According to r2SCAN+rVV10, a Ta atom (bonded to 5 N) of intact adsorbed Ta(NMe2)5 on clean (001)-oriented C54 TiSi<sub>2</sub> surface (areal coverage of 0.64 per square nanometer) (remark: the thin slab distorts; the surface is metastable, as it has a lower form; at best metastable, as a reacted form is lower) has a shortest Ta-N bond distance of 1.98 Å, a maximum bond distance r<sub>max</sub>(Ta–N) of 2.06 Å and a Δz above the uppermost heavy atom of the adsorbate-free surface of 4.2 Å.